Br1 Cl1 K2 (R-3m), biaxially strained by +1% in the (0001) plane, cell otherwise fixed
functional: DFT (r2SCAN)
energy relative to the unstrained structure: 0.555 meV/atom
mean in-plane normal stress in the tension-positive convention: 0.374 GPa

Ga1 In1 N2 (P3m1), -1.5% [1-100] uniaxial strain
functional: DFT (PBE)
energy relative to the unstrained structure: 1.849 meV/atom
longitudinal stress in uniaxial tension (+) or compression (−): -2.775 GPa

Cu3CoNi2P3 (Amm2), -1% biaxial strain in the (010) plane
functional: MS2
remark: doubtful: it includes the strain energy of another functional's geometry
energy relative to the unstrained structure: -2.086 meV/atom

SrNi2As2 (I4/mmm), +2.4% biaxial strain in the (001) plane, other dimensions held
functional: MACE-MPA-0 (machine-learned potential)
energy relative to the unstrained structure: 10.34 meV/atom
mean in-plane normal stress in the tension-positive convention: 3.583 GPa

CuMnO2 (P-1), -1.2% biaxial strain in the (100) plane
functional: PET-OMat-S (machine-learned potential)
energy relative to the unstrained structure: 2.759 meV/atom
mean in-plane normal stress in the tension-positive convention: -2.975 GPa

Ge1 O6 Si2 (C222), -2% [001] uniaxial strain
functional: rigid-ion Morse (force field)
energy relative to the unstrained structure: 1.588 meV/atom
longitudinal stress in uniaxial tension (+) or compression (−): -1.655 GPa

Al1 C1 Nb1 Ti1 (P-3m1), ε = -4.5% along [0001], all other strain components zero
functional: PET-OMat-S (machine-learned potential)
energy relative to the unstrained structure: 27.04 meV/atom
longitudinal stress in uniaxial tension (+) or compression (−): -13.72 GPa

CrNi3 (R-3m), -2.4% biaxial strain in the (0001) plane
functional: MEAM (force field)
energy relative to the unstrained structure: 17.16 meV/atom
mean in-plane normal stress in the tension-positive convention: -11.03 GPa

SnGeO4 (Cmmm), -0.8% uniaxial strain along [100]
functional: rigid-ion Morse (force field)
energy relative to the unstrained structure: 0.821 meV/atom
longitudinal stress in uniaxial tension (+) or compression (−): -3.106 GPa

Al2 N1 P1 (R3m), biaxially strained by +2.4% in the (0001) plane, cell otherwise fixed
functional: PET-OMat-S+D3(BJ) (machine-learned potential)
energy relative to the unstrained structure: 12.54 meV/atom
mean in-plane normal stress in the tension-positive convention: 5.389 GPa

Ca2 Sb1 Sn1 (Amm2), ε_biax = +0.8% in the (010) plane
functional: DFT (PBEsol)
remark: doubtful
energy relative to the unstrained structure: 0.763 meV/atom

Mg1 O2 Zn1 (R3m), ε_biax = -2% in the (10-10) plane
functional: rigid-ion Morse (force field)
energy relative to the unstrained structure: 4.779 meV/atom
mean in-plane normal stress in the tension-positive convention: -3.203 GPa

GaAlSb2 (R3m), +3.38% shear strain between [1-100] and [11-20]
functional: DFT (PBEsol)
energy relative to the unstrained structure: 3.354 meV/atom
shear stress: 1.101 GPa

Br1 Ca2 Cl1 H2 (P4mm), biaxially strained by -3% in the (001) plane, cell otherwise fixed
functional: PBE+D3(BJ)
energy relative to the unstrained structure: 13.03 meV/atom
mean in-plane normal stress in the tension-positive convention: -4.083 GPa

HfTi3VN5 (Cm), +1% biaxial strain in the (100) plane
functional: GFN1-xTB (tight binding)
energy relative to the unstrained structure: 2.835 meV/atom
mean in-plane normal stress in the tension-positive convention: 4.252 GPa

Al1 N1, ε_biax = -0.5% in the (10-10) plane
functional: MEAM (force field)
energy relative to the unstrained structure: 0.492 meV/atom
mean in-plane normal stress in the tension-positive convention: -1.507 GPa